First-principles data

Hf2ZrNbN4 (space group Pmmm) by r²SCAN → electronic DOS in a window of about ±0.2 eV centered on the Fermi energy 0.331 states/eV per atom
ZrIrCu (space group Cmcm), pressure: 10 GPa by HSE06 → calculated E_gap 0.00 eV
In2B4As3Bi3 (space group P3m1), on the lattice of In2B4As3Sb3 by r²SCAN → lowest zone-center optical phonon frequency (negative if imaginary) 24.15 cm^-1
Nb3W2V (space group P4/mmm) by SevenNet-0 (machine-learned potential) → arithmetic mean of the Voigt and Reuss shear moduli 32.50 GPa, polycrystalline Young's modulus (Hill) 93.04 GPa, C11 288.7 GPa, C12 192.8 GPa, C13 195.1 GPa, C33 286.5 GPa
epsilon-tantalum nitride (space group P6̄2m) by GGA-PBEsol → ρph(300 K) in the ab plane 10.88 μΩ·cm, phonon resistivity ρph parallel to c at T = 300 K 11.03 μΩ·cm, electron-phonon coupling strength λ 0.114, electron mean free path at 300 K 33.44 nm [experimental value: resistivity 128 μΩ cm (ε)]
Nb4Ni4SiGe3 (space group I4mm), +1.5% uniaxial strain along [110], other dimensions held by SevenNet-0 (machine-learned potential) → E_strained − E_unstrained 2.074 meV per atom, uniaxial tensile stress (negative in compression) 3.043 GPa
CsPdI₃ (space group C2/m) by HSE06 → cell volume per atom 47.4 A^3/atom
VTaMoRu (space group P4mm) by r²SCAN → cell volume per atom 15.1 A^3/atom
ordered Mg₀.₅Cd₀.₅S (space group Pm) by BLYP → E_f -1.04 eV per atom
W₅Mo (space group P4/mmm) by HSE06 → E_f 0.00 eV per atom
Ba₂AuInO₄ (space group P4/mmm) by GGA-PBEsol → E_f -1.95 eV per atom
Ti₆PdSn (space group Pm3̄) by HSE06 → E_f -0.34 eV per atom